transition-state theory with Eckart tunneling on ωB97M-V//ωB97X-D3(BJ) predicts that the gas-phase silylation AlH(CH3)2 + SiH2Cl2 → Al(SiHCl2)(CH3)2 + H2 (remark: not checked against measurements) has a log₁₀[k_∞(100 °C)/(cm³ molec⁻¹ s⁻¹)] of -29.4, a log₁₀[k_∞(200 °C)/(cm³ molec⁻¹ s⁻¹)] of -26.3, a log₁₀[k_∞(300 °C)/(cm³ molec⁻¹ s⁻¹)] of -24.3 and a log₁₀[k_∞(400 °C)/(cm³ molec⁻¹ s⁻¹)] of -22.8.